Computed values

| compound | space group | method | formation energy [eV per atom] |
|---|---|---|---|
| ZrNI | P4/nmm | rVV10 | -1.56 |